Simulation summary

CaCuAsF (P4/nmm, #129), ε_[100] = -0.5%, uniaxial
functional: HSE06
volume: 17 Å³/atom

Zr3TiAs4 (P3m1, #156)
functional: PET-OMAD-S (machine-learned potential)
volume: 19 Å³/atom

In4N3P (Cc, #9)
functional: r2SCAN
volume: 18 Å³/atom

AuCuBr6 (R-3, #148), (0001) in-plane biaxial strain of -2%
functional: GAM
volume: 30 Å³/atom

Ba2CuO3 (Immm, #71)
functional: PET-OMat-S (machine-learned potential)
volume: 18 Å³/atom

CFN (Imm2, #44)
functional: LDA
remark: doubtful
volume: 14 Å³/atom

Ba2OHI (P-1, #2), P-1 configuration, 43% heteroatomic pairs
functional: r2SCAN
volume: 30 Å³/atom

Ir2Pt2Ni3Al7 (P4/mmm, #123)
functional: HISS
volume: 13 Å³/atom

PtCoGeSi (P4mm, #99)
functional: PBEsol
volume: 13 Å³/atom

Zr2Pt3Pd3 (Pmmm)
functional: LAK
volume: 17 Å³/atom

Ti4Al2Sn5Ge (Cm, #8)
functional: PBEsol
volume: 19 Å³/atom

BiPOS2 (P4/nmm, #129), at a pressure of 2 GPa
functional: SevenNet-0+D3(BJ) (machine-learned potential)
volume: 18 Å³/atom